Relaxed structures from a DFT study of these cases:
- a Si dangling bond (backed by three N) with added F near the interface of Si3N4 on GaN(1-100)
- a Si dangling bond (backed by three N) near the interface of Si3N4 on GaN(1-100)

They can include metastable forms and reference structures, such as a clean host or a free molecule. Learned potentials proposed many of the starting structures, and made any amorphous part.

A periodic cell (FGa80H18N150Si50, net moment 1 μB), relaxed in r2SCAN:
299
Lattice="12.7344 0 0 0 10.3688 0 -0.7444 -0.0573 24.4299" pbc="T T T"
Ga 4.674 2.428 0.444
Ga 10.926 2.421 0.533
Ga 7.774 2.595 0.451
N 4.55 4.471 0.541
N 1.406 9.587 0.639
Ga 1.446 2.517 0.68
N 1.28 4.564 0.716
N 7.688 4.613 0.705
N 10.821 9.67 0.699
N 10.817 4.44 0.774
N 4.724 9.693 0.85
Ga 1.26 7.671 0.921
Ga 4.546 7.746 0.901
Ga 7.703 7.711 0.949
Ga 10.821 7.713 0.95
N 7.758 9.649 0.98
N 9.323 1.943 1.547
Ga 12.522 10.322 1.525
N 3.086 1.927 1.599
N 12.524 1.907 1.569
N 6.242 1.991 1.575
Ga 2.946 5.131 1.581
Ga 3.022 10.334 1.639
Ga 9.341 0.007 1.741
Ga 6.098 5.13 1.686
Ga 12.429 5.131 1.71
N 2.911 7.082 1.744
Ga 6.21 0.054 1.792
Ga 9.265 5.133 1.752
N 6.089 7.067 1.827
N 9.26 7.071 1.888
N 12.402 7.088 1.862
Ga 12.514 2.537 3.442
Ga 3.02 2.56 3.443
Ga 6.177 2.574 3.448
Ga 9.333 2.555 3.444
N 2.968 4.513 3.444
N 12.519 9.715 3.429
N 6.125 4.513 3.51
N 12.488 4.487 3.527
N 2.975 9.698 3.475
N 9.301 4.494 3.559
Ga 2.937 7.736 3.561
Ga 6.122 7.754 3.61
Ga 12.473 7.759 3.628
N 6.163 9.715 3.586
N 9.349 9.714 3.559
Ga 9.301 7.753 3.652
N 1.398 1.932 4.366
N 4.59 1.934 4.407
N 7.754 1.935 4.409
N 10.929 1.926 4.395
Ga 1.371 5.142 4.404
Ga 4.533 5.159 4.427
Ga 1.374 10.348 4.378
Ga 10.957 10.347 4.426
Ga 4.55 10.352 4.44
Ga 10.905 5.144 4.465
Ga 7.711 5.158 4.462
N 1.353 7.1 4.481
N 4.52 7.111 4.492
N 7.701 7.108 4.53
N 10.894 7.099 4.538
Ga 7.757 10.357 4.471
Ga 1.393 2.565 6.228
N 1.382 9.707 6.227
Ga 4.577 2.578 6.254
Ga 7.75 2.574 6.263
Ga 10.936 2.56 6.254
N 1.388 4.517 6.252
N 4.556 4.528 6.268
N 7.724 4.52 6.291
N 10.915 4.509 6.298
Ga 1.371 7.748 6.301
Ga 10.909 7.746 6.346
Ga 4.544 7.76 6.314
Ga 7.72 7.757 6.342
N 4.55 9.715 6.269
N 7.755 9.71 6.286
N 10.956 9.703 6.266
Ga 2.957 -0.013 7.175
Ga 6.153 -0.005 7.164
N -0.192 1.924 7.175
N 2.98 1.941 7.178
N 6.159 1.948 7.205
N 9.346 1.93 7.186
Ga -0.207 5.144 7.185
Ga 2.972 5.164 7.198
Ga 6.139 5.17 7.217
Ga 9.314 5.151 7.218
N -0.218 7.099 7.218
N 2.956 7.117 7.224
N 6.127 7.123 7.246
N 9.308 7.103 7.246
Ga -0.187 10.34 7.183
Ga 9.357 10.346 7.171
Ga -0.177 2.546 9.03
Ga 2.996 2.595 9.022
Ga 9.351 2.565 9.035
N -0.195 4.497 9.018
N 2.998 4.543 9.044
Ga -0.225 7.737 9.04
Ga 2.967 7.768 9.046
N -0.165 9.692 9.021
N 2.977 9.723 9.009
N 6.164 9.736 8.977
N 9.356 9.692 8.984
Ga 6.17 2.605 9.057
N 6.152 4.547 9.054
N 9.301 4.513 9.056
Ga 9.296 7.739 9.075
Ga 6.14 7.782 9.074
Ga 4.582 0.046 9.873
Ga 7.768 -0.004 9.873
N 10.959 1.887 9.94
Ga 1.391 5.148 9.946
Ga 10.926 5.112 9.923
N 1.367 7.107 9.949
N 10.906 7.064 9.934
Ga 10.951 10.301 9.899
N 1.432 1.919 9.972
N 4.565 2.005 10.005
N 7.769 1.958 9.985
Ga 4.587 5.191 10.009
Ga 7.716 5.172 10.028
N 4.545 7.143 9.991
N 7.704 7.122 10.036
Ga 1.414 10.334 9.988
N 7.781 9.702 11.644
N 4.642 9.797 11.648
N 10.922 4.421 11.721
N 10.974 9.602 11.685
Ga 1.479 2.541 11.808
Ga 10.99 2.48 11.783
Ga 7.81 2.619 11.839
N 1.425 4.484 11.764
Ga 1.326 7.749 11.758
Ga 10.863 7.662 11.757
Ga 4.511 7.84 11.796
Ga 4.582 2.689 11.865
N 4.624 4.636 11.876
N 7.67 4.571 11.888
Ga 7.666 7.779 11.891
N 1.46 9.705 11.853
Ga 6.252 0.063 12.559
N 6.192 1.987 12.647
N -0.274 6.971 12.635
Ga 9.386 10.168 12.611
N 9.403 1.766 12.748
N -0.086 1.865 12.701
Ga -0.218 4.976 12.68
Ga 9.354 4.998 12.741
Ga 2.955 5.193 12.745
N 2.88 7.128 12.728
Ga -0.204 10.26 12.736
Ga 3.164 -0.019 12.768
N 9.293 6.974 12.757
N 6.026 7.388 12.947
N 3.046 1.946 12.964
Ga 6.136 5.323 13.032
H 6.194 2.179 13.651
H 12.043 9.919 14.143
N 3.879 9.195 14.156
N 9.034 9.235 14.223
N 9.339 3.943 14.319
N -0.296 4.052 14.313
Si -0.255 7.388 14.314
Si 2.707 8.012 14.264
Si 9.61 2.253 14.449
Si -0.104 2.393 14.398
N 3.155 4.375 14.394
Si 9.317 7.568 14.436
Si 5.489 8.581 14.393
N 6.435 9.977 14.386
Si 2.897 2.688 14.623
N 1.081 8.435 14.642
N 6.018 5.013 14.978
N 10.918 7.471 14.964
N 11.177 1.804 15.081
Si 7.955 10.111 15.184
N 1.385 2.152 15.34
N 0.35 6.246 15.428
H 11.16 0.881 15.501
Si 4.464 4.446 15.503
N 8.442 6.371 15.496
N 8.605 1.317 15.552
N 2.927 7.204 15.743
N 4.225 2.697 15.803
Si 9.221 4.734 15.809
Si -0.313 4.785 15.838
N 5.629 7.602 15.802
Si 6.778 6.291 16.049
H 10.959 7.283 15.96
Si 1.309 7.421 16.115
H 7.354 3.585 16.314
N 10.819 4.796 16.494
H 6.826 8.857 16.629
N 7.772 9.236 16.617
Si 4.246 7.084 16.733
N 8.254 3.647 16.794
N 2.147 0.172 16.944
N 4.246 5.337 16.976
Si 1.488 1.749 17.08
Si 8.636 1.982 17.2
N 0.709 4.38 17.219
H 1.598 4.87 17.171
Si 4.483 2.25 17.421
N 0.779 7.964 17.579
Si 0.974 9.667 17.779
N 4.811 0.64 17.877
N 6.584 6.209 17.898
N 11.947 9.862 17.88
N 7.583 0.913 18.118
Si 10.875 5.232 18.116
N 0.148 1.962 18.232
N 5.615 3.311 18.22
N 4.02 7.919 18.221
N 10.037 2.079 18.271
N 2.869 2.206 18.28
Si 5.346 5.066 18.258
N 10.961 6.894 18.34
Si 8.244 9.386 18.26
H 9.618 9.887 18.34
H 4.839 8.49 18.44
Si 3.182 0.243 18.528
Si 12.043 8.15 18.47
Si 11.423 0.954 18.681
Si 0.367 3.629 18.741
H 2.339 6.191 18.829
Si 6.126 0.314 18.948
N 6.561 9.098 18.946
N 9.338 5.006 18.967
N 8.54 7.802 18.956
Si 6.908 7.464 19.249
N 1.8 9.879 19.243
N 11.586 4.144 19.264
Si 9.958 3.447 19.432
Si 9.604 6.668 19.444
Si 3.431 6.899 19.498
N 4.722 5.7 19.759
Si 5.874 2.741 19.862
N 1.6 4.108 19.912
F 3.971 -0.003 20.016
Si 2.781 2.823 19.967
H 7.488 4.444 19.956
N -0.234 8.305 20.093
N 11.022 0.424 20.37
N 6.216 1.172 20.471
N 4.372 3.106 20.532
Si 1.388 8.875 20.516
N 6.947 3.861 20.6
N 2.737 7.781 20.817
N 9.428 2.782 20.945
H 12.035 3.317 20.968
N 6.68 7.318 20.97
N 2.081 1.777 21.083
Si 4.787 4.648 21.149
N 9.976 6.758 21.074
Si 11.816 9.455 21.177
H 10.701 6.086 21.346
H 6.356 6.424 21.3
H 2.718 1.091 21.464
Si 1.738 4.931 21.49
Si 10.593 1.664 21.57
N 12.056 2.505 21.574
N 0.633 9.702 21.845
Si 8.013 3.223 21.884
N 3.343 5.039 21.905
Si 0.898 2.291 22.192
Si 5.884 1.016 22.279
N 1.165 6.348 22.385
Si 9.736 7.772 22.395
Si 6.876 8.293 22.428
H 11.531 3.887 22.489
Si 2.57 7.484 22.519
N 10.928 9.006 22.542
N 8.475 9.003 22.613
N 1.152 3.888 22.677
N 5.579 4.832 22.705
N 5.723 9.621 22.698
N 7.105 2.102 22.913
N 8.441 4.581 22.871
N 11.425 4.832 22.884
N 2.662 9.191 23.12
N 10.115 1.28 23.207
N 4.404 1.28 23.284
Si 0.304 5.178 23.447
Si 4.057 5.272 23.432
Si 9.796 9.982 23.387
Si 1.167 10.052 23.401
Si 6.994 5.337 23.519
Si 4.162 9.949 23.525
N 0.956 1.355 23.591
Si 9.928 5.137 23.606
N 3.723 6.91 23.643
N 6.856 7.036 23.626
N 9.844 6.798 23.767
H -0.006 6.799 24.095
H 6.947 9.86 24.427

A periodic cell (FGa80H18N150Si50, charge +1), relaxed in r2SCAN:
299
Lattice="12.7344 0 0 0 10.3688 0 -0.7444 -0.0573 24.4299" pbc="T T T"
H 7.693 9.919 0.031
Ga 4.662 2.412 0.464
Ga 7.762 2.574 0.481
N 4.538 4.455 0.527
N 1.394 9.592 0.633
Ga 1.452 2.51 0.684
Ga 10.897 2.472 0.659
N 1.276 4.561 0.669
N 7.676 4.587 0.705
N 10.812 4.479 0.767
N 10.799 9.651 0.801
Ga 1.265 7.67 0.925
Ga 4.531 7.735 0.928
N 4.711 9.681 0.866
Ga 7.687 7.703 0.982
Ga 10.81 7.693 0.987
N 7.747 9.646 1.012
N 3.079 1.924 1.622
N 9.293 1.95 1.625
N 12.534 1.916 1.594
N 6.228 1.979 1.593
Ga 2.935 5.122 1.578
Ga 12.523 10.331 1.57
Ga 6.085 5.115 1.694
Ga 12.443 5.133 1.709
Ga 3.018 10.336 1.666
Ga 6.19 0.047 1.819
Ga 9.306 0.016 1.83
Ga 9.25 5.124 1.766
N 2.898 7.073 1.759
N 6.078 7.053 1.843
N 9.25 7.059 1.897
N 12.407 7.087 1.862
N 2.96 4.509 3.442
N 12.519 9.711 3.448
Ga 12.521 2.537 3.474
Ga 3.015 2.557 3.466
Ga 6.169 2.566 3.472
Ga 9.316 2.558 3.504
N 6.12 4.503 3.516
N 12.488 4.487 3.523
N 2.967 9.69 3.487
N 9.296 4.495 3.571
Ga 2.93 7.727 3.578
Ga 6.113 7.744 3.63
Ga 12.473 7.753 3.638
N 6.154 9.705 3.604
N 9.337 9.7 3.61
Ga 9.295 7.74 3.674
N 1.398 1.926 4.388
N 4.583 1.926 4.421
N 7.738 1.926 4.441
N 10.93 1.922 4.414
Ga 1.369 5.138 4.416
Ga 4.527 5.151 4.437
Ga 1.373 10.344 4.402
Ga 10.906 5.14 4.476
Ga 7.703 5.152 4.479
N 1.347 7.094 4.489
N 4.512 7.102 4.501
N 7.694 7.099 4.539
N 10.895 7.094 4.541
Ga 4.542 10.346 4.458
Ga 7.739 10.35 4.506
Ga 10.956 10.343 4.454
Ga 1.392 2.56 6.25
N 1.379 9.699 6.24
Ga 4.576 2.571 6.271
Ga 7.746 2.568 6.291
Ga 10.938 2.555 6.278
N 1.385 4.511 6.261
N 4.555 4.521 6.275
N 7.725 4.513 6.303
N 10.916 4.503 6.306
Ga 1.366 7.741 6.312
Ga 4.541 7.752 6.326
N 4.546 9.706 6.279
N 7.75 9.699 6.307
N 10.956 9.695 6.282
Ga 7.718 7.748 6.354
Ga 10.908 7.738 6.355
Ga 6.148 -0.013 7.177
N -0.192 1.919 7.193
N 2.979 1.934 7.188
N 6.157 1.94 7.217
N 9.347 1.923 7.202
Ga -0.208 5.138 7.201
Ga 9.316 5.143 7.233
Ga 2.97 5.157 7.208
Ga 6.14 5.162 7.227
N 2.953 7.108 7.225
N 6.125 7.113 7.249
N 9.307 7.094 7.249
N 12.513 7.091 7.222
Ga -0.188 10.335 7.198
Ga 2.955 10.35 7.185
Ga 9.356 10.339 7.184
Ga -0.177 2.542 9.049
Ga 2.999 2.59 9.03
N -0.194 4.492 9.035
Ga -0.231 7.731 9.043
Ga 2.965 7.762 9.045
N -0.166 9.685 9.029
N 2.975 9.716 9.013
N 6.165 9.727 8.982
N 9.357 9.683 8.989
Ga 6.18 2.598 9.066
Ga 9.358 2.558 9.054
N 2.999 4.537 9.053
N 6.162 4.54 9.062
N 9.309 4.504 9.07
Ga 9.295 7.731 9.078
Ga 6.144 7.775 9.076
Ga 4.582 0.04 9.868
Ga 7.769 -0.011 9.873
Ga 10.928 5.103 9.948
N 1.365 7.098 9.939
N 10.902 7.054 9.933
Ga 10.949 10.298 9.903
N 1.435 1.917 9.982
N 10.964 1.883 9.964
N 4.574 1.997 9.996
N 7.776 1.951 9.999
Ga 1.393 5.141 9.96
Ga 4.594 5.186 10.006
Ga 7.725 5.162 10.043
N 4.547 7.135 9.977
N 7.705 7.112 10.039
Ga 1.414 10.332 9.987
N 7.78 9.693 11.64
N 4.645 9.786 11.637
Ga 1.32 7.749 11.736
Ga 10.848 7.658 11.749
N 10.968 9.599 11.681
Ga 1.491 2.538 11.817
Ga 11.002 2.474 11.813
Ga 4.608 2.688 11.842
N 10.93 4.415 11.754
N 1.431 4.483 11.787
Ga 4.516 7.832 11.773
N 1.461 9.705 11.847
Ga 7.826 2.609 11.856
N 4.643 4.634 11.87
N 7.688 4.56 11.908
Ga 7.671 7.771 11.891
Ga 6.25 0.063 12.541
N 6.204 1.982 12.644
N -0.282 6.987 12.616
Ga 9.382 10.162 12.608
N -0.067 1.861 12.731
Ga -0.208 4.982 12.711
Ga 2.978 5.189 12.744
N 2.88 7.12 12.69
Ga -0.203 10.257 12.724
Ga 3.17 -0.023 12.751
N 9.416 1.752 12.781
Ga 9.362 4.978 12.784
N 9.292 6.961 12.767
N 3.089 1.944 12.929
N 6.024 7.381 12.936
Ga 6.151 5.314 13.035
H 6.187 2.165 13.65
N 3.876 9.186 14.14
H 11.996 9.873 14.109
Si 2.706 8.002 14.211
N 9.007 9.232 14.208
Si -0.276 7.467 14.273
Si -0.063 2.393 14.428
N 9.345 3.904 14.374
N -0.296 4.049 14.355
N 3.225 4.368 14.391
Si 9.307 7.571 14.441
Si 5.485 8.568 14.354
N 6.4 9.983 14.369
Si 9.618 2.213 14.492
Si 2.993 2.68 14.576
N 1.095 8.479 14.601
N 6.06 5.018 14.991
N 10.91 7.539 14.964
N 11.212 1.759 15.115
Si 7.905 10.063 15.175
H 11.214 0.764 15.332
N 1.49 2.155 15.291
N 0.312 6.31 15.361
Si 4.517 4.441 15.514
N 8.459 6.35 15.499
N 8.59 1.264 15.597
N 2.913 7.148 15.667
N 4.327 2.662 15.78
Si -0.345 4.866 15.834
N 5.613 7.596 15.763
Si 9.205 4.709 15.854
H 10.97 7.24 15.929
Si 6.797 6.324 16.034
Si 1.308 7.444 16.054
H 7.317 3.596 16.417
N 10.8 4.861 16.531
N 7.737 9.078 16.549
Si 4.224 7.122 16.679
H 6.766 8.803 16.679
N 2.328 0.1 16.82
N 8.233 3.61 16.867
Si 1.758 1.769 16.988
N 4.297 5.381 16.983
H 1.582 5.076 17.144
Si 8.616 1.926 17.242
N 0.654 4.678 17.247
Si 4.489 2.246 17.446
N 0.846 8.017 17.542
Si 1.098 9.731 17.738
H 9.948 9.773 17.654
N 12.097 9.977 17.683
N 0.328 2.112 17.913
N 6.643 6.262 17.913
N 4.837 0.601 18.007
Si 8.56 9.484 17.964
N 10.109 2.141 18.14
N 2.906 2.509 18.102
N 3.871 8.101 18.074
Si 3.486 9.85 18.064
Si 11.617 1.224 18.152
N 5.657 3.296 18.24
Si 10.921 5.305 18.158
N 7.768 0.699 18.308
Si 5.399 5.096 18.253
N 10.956 7.016 18.323
Si 12.091 8.255 18.35
Si 0.443 3.726 18.638
H 2.341 6.203 18.852
Si 6.242 0.281 19.028
N 8.494 8.072 18.962
N 9.414 5.105 19.063
N 11.633 4.117 19.232
N 2.099 9.887 19.174
Si 6.893 7.511 19.277
Si 10.018 3.441 19.44
Si 9.582 6.844 19.401
Si 3.433 7.002 19.398
N 6.079 9.009 19.404
F 11.72 1.02 19.742
N 4.762 5.841 19.713
Si 2.775 2.852 19.832
Si 5.816 2.765 19.906
N 1.606 4.146 19.864
H 7.542 4.338 19.899
N -0.141 8.453 19.973
H 5.37 8.94 20.13
N 6.022 1.166 20.514
N 4.318 3.238 20.499
Si 1.514 8.967 20.46
N 6.991 3.816 20.584
N 2.814 7.85 20.791
N 2.056 1.794 20.966
N 9.458 2.692 20.958
H 11.976 2.98 20.954
N 10.03 7.006 21.024
N 6.903 7.228 21.017
Si 4.742 4.78 21.109
Si 11.927 9.351 21.224
H 2.678 1.071 21.304
H 6.949 6.26 21.301
H 10.703 6.28 21.296
N 10.48 10.218 21.287
Si 1.718 4.951 21.422
N 12.003 2.328 21.736
Si 10.493 1.578 21.829
N 0.69 9.707 21.839
Si 8.022 3.202 21.885
N 3.312 5.186 21.874
Si 0.928 2.266 22.176
Si 5.857 1.01 22.302
N 1.12 6.374 22.308
H 11.508 3.895 22.438
Si 9.632 7.846 22.423
Si 2.595 7.435 22.483
Si 6.853 8.249 22.475
N 1.138 3.89 22.593
N 10.819 9.195 22.575
N 5.553 4.834 22.674
N 5.686 9.575 22.672
N 8.439 4.601 22.848
N 11.41 4.844 22.822
N 8.408 9.038 22.768
N 7.089 2.096 22.921
N 2.674 9.161 23.113
N 4.401 1.254 23.31
N 9.959 1.351 23.446
Si 0.295 5.174 23.392
Si 4.045 5.272 23.429
Si 1.223 10.053 23.426
Si 6.964 5.304 23.527
Si 4.156 9.922 23.546
N 1.078 1.361 23.592
Si 9.935 5.158 23.583
Si 9.649 10.051 23.588
N 9.916 6.845 23.736
N 3.706 6.904 23.672
N 6.854 7.002 23.666
H 0.027 6.811 24.077

A periodic cell (FGa80H18N150Si50, charge -1), relaxed in r2SCAN:
299
Lattice="12.7344 0 0 0 10.3688 0 -0.7444 -0.0573 24.4299" pbc="T T T"
Ga 4.679 2.402 0.448
Ga 7.8 2.56 0.464
N 4.545 4.455 0.523
N 1.439 9.589 0.642
Ga 10.919 2.398 0.652
Ga 1.456 2.498 0.696
N 1.29 4.535 0.703
N 7.684 4.581 0.712
N 10.852 9.656 0.715
N 10.821 4.386 0.834
Ga 1.262 7.672 0.913
Ga 4.543 7.727 0.917
N 4.733 9.667 0.85
Ga 7.721 7.689 0.956
Ga 10.832 7.726 0.951
N 7.772 9.627 0.984
Ga 12.51 10.297 1.518
N 3.104 1.913 1.623
N 9.295 1.922 1.628
N 12.565 1.885 1.624
N 6.244 1.971 1.581
Ga 2.942 5.117 1.575
Ga 3.034 10.323 1.646
Ga 6.097 5.111 1.682
Ga 12.441 5.112 1.71
Ga 9.381 10.346 1.719
Ga 6.226 0.033 1.783
Ga 9.271 5.131 1.763
N 6.091 7.046 1.834
N 2.908 7.067 1.759
N 9.261 7.06 1.921
N 12.418 7.067 1.861
N 12.535 9.697 3.45
Ga 3.029 2.549 3.455
Ga 9.326 2.541 3.475
Ga 12.532 2.522 3.465
Ga 6.184 2.558 3.451
N 2.972 4.503 3.45
N 6.127 4.498 3.515
N 12.498 4.476 3.542
N 2.984 9.686 3.486
N 9.301 4.483 3.579
Ga 2.939 7.723 3.567
Ga 6.128 7.741 3.61
Ga 12.479 7.745 3.623
N 6.169 9.703 3.587
N 9.353 9.703 3.574
Ga 9.304 7.75 3.666
N 1.415 1.921 4.396
N 4.598 1.923 4.421
N 7.747 1.925 4.439
N 10.938 1.916 4.417
Ga 1.376 5.133 4.409
Ga 4.538 5.149 4.427
Ga 1.381 10.337 4.384
Ga 4.559 10.342 4.439
Ga 10.964 10.335 4.423
Ga 10.91 5.134 4.467
Ga 7.714 5.15 4.467
N 1.358 7.089 4.492
N 4.525 7.101 4.5
N 7.699 7.097 4.545
N 10.903 7.087 4.546
Ga 7.765 10.347 4.468
Ga 1.4 2.559 6.241
N 1.388 9.7 6.24
Ga 4.585 2.572 6.259
Ga 7.753 2.568 6.275
Ga 10.943 2.553 6.263
N 1.392 4.511 6.267
N 4.562 4.522 6.277
N 7.728 4.514 6.304
N 10.92 4.502 6.311
Ga 1.372 7.743 6.302
Ga 10.914 7.74 6.345
Ga 4.548 7.754 6.314
Ga 7.722 7.751 6.345
N 4.555 9.709 6.274
N 7.757 9.703 6.293
N 10.96 9.696 6.276
Ga 2.962 -0.017 7.173
Ga 6.158 -0.009 7.163
N -0.186 1.921 7.193
N 2.989 1.937 7.19
N 6.164 1.943 7.218
N 9.352 1.926 7.202
Ga -0.205 5.14 7.194
Ga 9.32 5.146 7.225
Ga 2.976 5.16 7.202
Ga 6.146 5.166 7.221
N -0.215 7.094 7.224
N 2.96 7.112 7.226
Ga -0.184 10.336 7.184
Ga 9.36 10.341 7.169
N 6.129 7.118 7.253
N 9.311 7.098 7.25
Ga -0.175 2.547 9.041
Ga 3.003 2.596 9.024
Ga 9.359 2.563 9.046
N -0.193 4.497 9.036
Ga -0.229 7.737 9.039
Ga 2.967 7.768 9.04
N -0.167 9.692 9.026
N 2.977 9.722 9.011
N 6.167 9.734 8.977
N 9.355 9.69 8.985
Ga 6.182 2.604 9.058
N 3.001 4.544 9.054
N 6.163 4.546 9.062
N 9.308 4.51 9.07
Ga 9.295 7.737 9.072
Ga 6.144 7.781 9.074
Ga 4.585 0.046 9.864
Ga 7.769 -0.005 9.869
Ga 10.928 5.109 9.944
N 1.367 7.106 9.941
N 10.902 7.06 9.932
Ga 10.948 10.305 9.897
N 1.438 1.924 9.98
N 10.964 1.89 9.963
N 4.577 2.004 9.996
N 7.777 1.958 9.998
Ga 1.394 5.148 9.956
Ga 4.595 5.194 10.005
Ga 7.725 5.168 10.041
N 4.546 7.143 9.983
N 7.706 7.119 10.04
Ga 1.414 10.34 9.981
N 7.774 9.702 11.639
N 4.641 9.795 11.637
Ga 10.843 7.665 11.747
Ga 1.316 7.758 11.739
N 10.961 9.606 11.678
Ga 1.489 2.548 11.813
Ga 10.998 2.481 11.812
Ga 4.606 2.696 11.841
N 10.928 4.423 11.752
N 1.428 4.493 11.784
Ga 4.508 7.84 11.78
N 1.454 9.715 11.845
Ga 7.824 2.615 11.854
N 4.639 4.643 11.87
N 7.683 4.566 11.906
Ga 7.666 7.778 11.893
Ga 6.246 0.067 12.547
N 6.201 1.989 12.644
N -0.288 6.998 12.615
Ga 9.377 10.167 12.612
Ga 3.163 -0.014 12.75
N -0.069 1.874 12.726
Ga -0.211 4.993 12.712
Ga 2.972 5.2 12.746
N 2.869 7.132 12.704
Ga -0.21 10.269 12.726
N 9.411 1.757 12.778
Ga 9.357 4.982 12.784
N 9.288 6.964 12.765
N 3.088 1.954 12.923
N 6.018 7.39 12.937
Ga 6.145 5.323 13.042
H 6.184 2.175 13.649
N 3.861 9.196 14.139
H 11.968 9.893 14.103
Si 2.683 8.018 14.231
N 8.983 9.227 14.202
Si -0.285 7.482 14.274
Si -0.065 2.408 14.428
N 9.334 3.907 14.368
N -0.293 4.065 14.353
N 3.218 4.376 14.387
Si 9.294 7.57 14.443
Si 5.469 8.579 14.364
N 6.389 9.992 14.377
Si 9.611 2.216 14.495
Si 2.987 2.687 14.576
N 1.073 8.507 14.608
N 6.049 5.025 14.99
N 10.898 7.552 14.958
N 11.208 1.778 15.1
Si 7.898 10.063 15.187
N 1.487 2.156 15.277
H 11.214 0.805 15.395
N 0.31 6.329 15.354
Si 4.506 4.449 15.517
N 8.441 6.351 15.491
N 8.595 1.259 15.599
N 2.88 7.181 15.693
N 4.317 2.669 15.778
Si -0.343 4.886 15.836
N 5.586 7.6 15.762
Si 9.199 4.711 15.853
H 10.964 7.298 15.937
Si 6.78 6.333 16.045
Si 1.271 7.475 16.087
H 7.319 3.574 16.4
N 10.796 4.885 16.512
N 7.727 9.069 16.556
Si 4.199 7.139 16.697
H 6.75 8.829 16.698
N 2.287 0.107 16.835
N 8.233 3.598 16.852
Si 1.736 1.78 16.99
N 4.275 5.391 16.974
H 1.597 5.097 17.131
N 0.667 4.705 17.235
Si 8.623 1.918 17.258
Si 4.468 2.25 17.453
N 0.784 8.034 17.571
H 9.93 9.775 17.643
N 12.054 10.004 17.687
Si 1.047 9.75 17.761
N 0.301 2.161 17.865
N 6.618 6.267 17.901
N 4.804 0.604 18.013
Si 8.553 9.475 17.981
N 2.886 2.524 18.098
Si 10.883 5.341 18.141
N 3.836 8.117 18.086
Si 3.433 9.861 18.095
Si 11.623 1.244 18.205
N 10.106 2.14 18.165
N 5.641 3.304 18.23
N 7.748 0.695 18.292
Si 5.369 5.105 18.255
N 10.916 7.038 18.338
Si 12.036 8.291 18.427
Si 0.43 3.759 18.63
H 2.317 6.207 18.816
Si 6.223 0.281 19.023
N 9.375 5.11 19.01
N 8.487 8.068 18.978
N 11.617 4.162 19.203
N 2.037 9.899 19.193
Si 6.885 7.509 19.282
Si 10.005 3.478 19.44
Si 3.378 7.016 19.409
N 6.066 9.008 19.39
Si 9.562 6.831 19.456
N 4.719 5.846 19.7
F 11.877 1.08 19.757
Si 2.756 2.866 19.839
Si 5.801 2.768 19.903
N 1.585 4.159 19.872
H 7.528 4.333 19.893
N -0.269 8.521 20.045
H 5.38 8.939 20.139
N 6.014 1.167 20.501
N 4.306 3.247 20.486
Si 1.381 9.005 20.491
N 6.967 3.825 20.58
N 2.722 7.862 20.774
N 9.459 2.792 20.947
H 12.025 3.105 20.929
N 2.053 1.811 20.972
N 6.868 7.192 20.991
Si 4.742 4.787 21.105
N 9.977 6.84 21.083
H 2.66 1.07 21.298
H 10.684 6.119 21.262
H 6.933 6.225 21.271
N 10.423 0.046 21.39
Si 1.711 4.967 21.442
Si 11.745 9.331 21.438
N 12.021 2.451 21.705
Si 10.52 1.667 21.797
Si 8.017 3.195 21.874
N 3.312 5.196 21.862
N 0.618 9.76 21.858
Si 0.919 2.289 22.181
Si 5.883 0.985 22.298
N 1.107 6.376 22.319
Si 6.959 8.231 22.446
H 11.546 3.878 22.475
Si 2.558 7.459 22.474
N 1.174 3.905 22.631
Si 9.774 7.672 22.553
N 5.548 4.827 22.675
N 8.539 8.912 22.691
N 5.745 9.562 22.655
N 7.101 2.075 22.902
N 8.421 4.532 22.879
N 11.411 4.817 22.899
N 11.14 8.646 22.899
N 2.679 9.186 23.082
Si 9.932 10.002 23.164
N 4.426 1.234 23.301
N 10.047 1.389 23.443
Si 0.296 5.176 23.426
Si 4.039 5.281 23.419
Si 1.21 10.062 23.412
Si 6.973 5.299 23.527
Si 4.184 9.901 23.523
N 1.07 1.376 23.597
N 6.814 6.993 23.647
Si 9.912 5.041 23.655
N 3.672 6.907 23.662
N 9.69 6.658 23.881
H 0.04 6.733 24.117
H 7.007 9.828 24.427
